DFT results

Task: estimate the DFT-r2SCAN result for As$_2$SSe$_2$ [R-3m] (at 4 GPa).
Answer: theoretical E$_g$ 0.31 eV
Measurements on As2SSe2 (amorphous) at ambient pressure find an optical gap of 1.62 eV (298 K, photon energy where absorption coefficient is about 8 cm-1, optical transmission).